Calculated properties

Cl₂La₂OSe in Pmc2₁ by DFT-r2SCAN -> density of states effective mass for electrons 2.6 m0, effective density of states for electrons at room temperature 1e+20 per cm³, energy offset of the second conduction band from the first 0.70 eV, valence-band hole effective mass 0.81 m0, m_h* (DOS) 2.1 m0, effective valence band density of states (300 K) 7.5e+19 per cm³